DFT results

monoclinic Rh3IrGe4 (Pm), neutral carbon interstitial, 32-atom cell, from the pure elements by r2SCAN+SOC (remark: doubtful: it includes the strain energy of another functional's geometry) => formation enthalpy 2.00 eV
(100) orthorhombic WAg surface (Cmme), 6.3 Å film by MACE-MPA-0 (machine-learned potential) => surface energy σ 1.84 J/m2
(001) tetragonal CoPt surface (P4/nmm), 7.2 Å film by MS1 => DOS near EF (about ±0.2 eV) 0.838 states/eV per atom, spin polarization ratio near the Fermi energy -45.82 %, max. atomic spin moment ms 1.972 μ_B
GaP (P42/mnm) by DFT-PBEsol => bulk modulus B0 77 GPa; vs measured: GaP (F-43m): bulk modulus 89.3 GPa
(100) orthorhombic Ta2NbWRu2 surface (Cmmm), 8.9 Å film by HISS => calculated E_gap 0.00 eV
monoclinic La2CoRh3Pt6 (C2/m) by DFT-HSE06 (remark: not the ground state; doubtful) => ΔHf -0.76 eV atom⁻¹
YScSb (P4/nmm), (100) surface, 10.7 Å film by DFT-HSE06 (remark: doubtful: it includes the strain energy of another functional's geometry) => surface energy σ 1.22 J/m2
SrCoGa5 (P4/mmm), Al substituting for Ga (12-fold site), 1 in 20 by PBEsol+DMFT => maximum PM-phase persistent d-shell moment 0.137 μ_B, largest instantaneous d-shell magnetic moment 1.393 μ_B
(100) tetragonal BaPdP surface (I4_1md), 4.4 Å film by WC (remark: doubtful) => DOS near EF (about ±0.2 eV) 0.500 states/eV per atom
Hf2SnS3Se3 (P3m1) by r2SCAN+D3(BJ) => a-axis length 3.702 Å, unit-cell edge length c 18.18 Å
(110) orthorhombic La3Pd surface (Cmcm), 7.3 Å film by DFT-HSE06 => calculated E_gap 0.00 eV
hexagonal Ta3NbC2N2 (P-6m2), neutral antisite tantalum on the niobium sublattice, 32-atom cell by HISS => DOS near EF (about ±0.4 eV) 0.415 states/eV per atom
orthorhombic RuCuSn4 (Fmmm) by SOGGA => DOS near EF (about ±0.4 eV) 0.390 states/eV per atom
tetragonal In6GaBi (P4/mmm), neutral gallium self-interstitial, 32-atom cell, from the pure elements by MS0 (remark: doubtful: it includes the strain energy of another functional's geometry) => formation enthalpy 0.25 eV
trigonal Fe3Co3Ni4 (P3m1), ruthenium atom occupying an iron lattice site (site 3 of 3), 16.7% Ru by DFT-PBEsol => a-axis length 2.483 Å, unit-cell edge length c 20.20 Å, ⟨d⟩ from the doped site to its 12 NNs 2.517 Å, relative change in volume per atom 1.829 %
rhombohedral LiVSe2 (R3m) by DFT-HSE06 => ΔHf -1.03 eV atom⁻¹
monoclinic Sc2Pd2Ge (C2/c), gold atom occupying a palladium lattice site, 1 in 12 by DFT-PBEsol => DOS near EF (about ±0.4 eV) 0.574 states/eV per atom
(110) tetragonal Ru2PtNiAl4 surface (P4/mmm), 10.6 Å film by PET-OMat-S (machine-learned potential) => surface energy σ 1.77 J/m2
ScCr2W3 (Cm) by DFT-r2SCAN => ΔHf 0.26 eV atom⁻¹
(010) orthorhombic Cd2HgS2Te surface (Imm2), 12.9 Å film by optB86b-vdW => electron affinity 4.67 eV
rhombohedral CaGe2As2 (R-3m), two-dimensional crystal, 1 layer by rVV10 => ionization energy 4.49 eV
Y3RuGa3Ge2 (P-62m), (10-10) surface, 17.9 Å film by DFT-r2SCAN => DOS near EF (about ±0.2 eV) 0.404 states/eV per atom
(10-11) rhombohedral Ta2W2Mo surface (R-3m), 11.3 Å film by DFT (LDA) => calculated E_gap 0.00 eV
monoclinic ScAgF4 (P2_1/c) by AM05 => electron band mass 0.62 m₀